Calculated properties

- TlPbBr$_3$ in Cmcm, orthorhombic, substitutional S impurity at the Br site (2-fold site), 1/18 substitution: r2SCAN+rVV10 net spin magnetisation per cell 1 Bohr magnetons, maximum atom-resolved spin moment 0.293 Bohr magnetons